Simulation summary

Task: estimate the r2SCAN+U result for K3Mn2O8 [R-3m, No. 166].
Answer: electric field gradient Vzz at Mn 5.35 ×10²¹ V/m², Mn quadrupolar asymmetry parameter ηQ 0.11, magnitude of the Mn quadrupole coupling constant 42.7 MHz and highest NQR transition frequency for Mn 12.8 MHz

Q: What does r2SCAN give for LaRh2Sb [Pnma, No. 62]?
A: The electric field gradient Vzz at Sb is 8.25 ×10²¹ V/m², the Sb quadrupolar asymmetry parameter ηQ is 0.76, the magnitude of the Sb quadrupole coupling constant is 108 MHz and the highest NQR transition frequency for Sb is 29.8 MHz.

Task: estimate the r2SCAN result for LaCrN2 [Cmce, No. 64].
Answer: electric field gradient Vzz at La -17.3 ×10²¹ V/m², La quadrupolar asymmetry parameter ηQ 0.39, magnitude of the La quadrupole coupling constant 86.1 MHz, highest NQR transition frequency for La 18.2 MHz, electric field gradient Vzz at Cr -5.10 ×10²¹ V/m² and Cr quadrupolar asymmetry parameter ηQ 0.22

Task: estimate the r2SCAN result for Zr3Ru4P4 [Immm].
Answer: electric field gradient Vzz at Ru 1.44 ×10²¹ V/m², Ru quadrupolar asymmetry parameter ηQ 1, magnitude of the Ru quadrupole coupling constant 16.0 MHz and highest NQR transition frequency for Ru 4.23 MHz